Simulation summary

Task: estimate the r²SCAN result for MnFe$_3$Te$_4$ (Cm) (remark: may be too low, without LO-TO splitting).
Answer: highest phonon frequency 225 cm-1

Q: What does HSE06 give for RbFeF4 (P4/mbm)?
A: The electronic permittivity is 2.30, the refractive index is 1.52, the birefringence is 0.001, the reflectance below the gap is 0.042 and the electronic polarisability is 6.70 Å³ per formula unit.

Q: What does r²SCAN give for SrCaF$_4$ (R$\bar{3}$m)?
A: The electronic permittivity is 2.18, the ionic permittivity is 5.15, the refractive index is 1.48, the birefringence is 0.002, the reflectance below the gap is 0.037 and the electronic polarisability is 5.97 Å³ per formula unit.

Q: What does r2SCAN+rVV10 and r2SCAN give for ordered MoTe$_{0.5}$Se$_{1.5}$ (P3m1)?
A: The largest shear thickness coupling k2 is 0.4 %, the largest clamped film e31f is 0.05 C/m² and the largest harvesting figure is 0.02 GPa.

Q: What does r²SCAN give for C11b Ti$_2$Pd (600 K)?
A: The median free path (heat carriers) is 18 nm, the median speed (heat carriers) is 2.9 km/s and the median lifetime (heat carriers) is 6.2 ps.

Task: estimate the r2SCAN+U result for perovskite TmVO$_3$ (600 K).
Answer: median free path (heat carriers) 20 nm, median speed (heat carriers) 2.8 km/s and median lifetime (heat carriers) 5.8 ps

Task: estimate the r²SCAN result for Y2Pd2O7 (Fd-3m) (at 300 K).
Answer: frequency below which heat is carried (50%) 61 cm-1 and frequency below which heat is carried (90%) 167 cm-1

Q: What does r²SCAN give for YSiF$_7$ (P2$_1$)?
A: The highest phonon frequency is 849 cm-1, the highest longitudinal phonon frequency at gamma is 849 cm-1, the mean phonon frequency is 358 cm-1, the Debye temperature of the mean phonon frequency is 687 K, the widest phonon gap is 86 cm-1 and the zero point energy is 66.6 meV/atom.

Task: estimate the r2SCAN+U+rVV10 result for K$_2$Mn$_3$Cl$_8$ (C2/m).
Answer: mean phonon frequency (K) 118 cm-1, mean phonon frequency (Mn) 148 cm-1 and mean phonon frequency (Cl) 159 cm-1

Q: What does r2SCAN+rVV10 and r2SCAN give for Bi3AsTe6 (R3m) (remark: signs depend on the cell's orientation)?
A: The piezoelectric stress coefficient (e15) is 0.77 C/m², the piezoelectric stress coefficient (e22) is -1.12 C/m², the piezoelectric stress coefficient (e31) is 0.01 C/m² and the piezoelectric stress coefficient (e33) is 0.17 C/m².

Q: What does HSE06+SOC give for LaPS (Pnma)?
A: The undoped Seebeck coefficient with scattering by density of states (600 K) is -619 μV/K and the undoped Seebeck coefficient with scattering by density of states (900 K) is -419 μV/K.

Q: What does r2SCAN+rVV10 give for CaMg$_5$Bi$_4$ (P$\bar{3}$m1)?
A: The vibrational free energy (50 K) is 24 meV/atom, the vibrational free energy (100 K) is 18 meV/atom, the vibrational free energy (200 K) is -7 meV/atom, the vibrational free energy (298 K) is -44 meV/atom, the vibrational free energy (600 K) is -199 meV/atom and the vibrational free energy (1000 K) is -465 meV/atom.

Q: What does r2SCAN+U give for SrCrP$_2$O$_7$ (P2$_1$/c)?
A: The highest phonon frequency is 1201 cm-1, the highest longitudinal phonon frequency at gamma is 1201 cm-1, the mean phonon frequency is 478 cm-1, the Debye temperature of the mean phonon frequency is 917 K, the widest phonon gap is 169 cm-1 and the zero point energy is 88.9 meV/atom.

Task: estimate the r2SCAN+SOC result for CsPdCl$_3$ (Ibam) (remark: The undoped crystal's own electrons and holes change the coefficient by 10 μV/K or more up to 10¹⁸ per cm³ at 900 K, and the second set's often at heavier doping and lower temperature too. Those values hang on the gap, and on giving electrons and holes the same relaxation time. r2SCAN usually makes a gap too narrow. HSE06 gives these bands a gap of 3.05 eV; The holes are so heavy that they may hop rather than move in bands, which the calculation assumes).
Answer: undoped Seebeck coefficient (900 K) -706 μV/K

Q: What does r²SCAN give for orthorhombic perovskite PrInO$_3$?
A: The vibrational free energy (50 K) is 54 meV/atom, the vibrational free energy (100 K) is 52 meV/atom, the vibrational free energy (200 K) is 41 meV/atom, the vibrational free energy (298 K) is 21 meV/atom, the vibrational free energy (600 K) is -79 meV/atom and the vibrational free energy (1000 K) is -268 meV/atom.

Q: What does r2SCAN+U give for ZnNi$_9$O$_{10}$ (P$\bar{1}$)?
A: The vibrational free energy (50 K) is 59 meV/atom, the vibrational free energy (100 K) is 58 meV/atom, the vibrational free energy (200 K) is 51 meV/atom, the vibrational free energy (298 K) is 35 meV/atom, the vibrational free energy (600 K) is -51 meV/atom and the vibrational free energy (1000 K) is -221 meV/atom.